compound & space group & method & n-type doping limit below the conduction-band bottom [eV] \\
\hline
La1 O3 Rh1 & R-3c & the study of doping limits (r2SCAN, against HSE06's band edges) & 0.66 \\